Calculated properties

- Sr2SnRuO6 (I4/m, tetragonal): SevenNet-0 (machine-learned potential) (remark: not the ground state; doubtful: the cell and its end members may not have kept one structure) ΔH_mix relative to SrRuO3 (I4/mcm) and SrSnO3 (I4/mcm) 43.71 meV atom⁻¹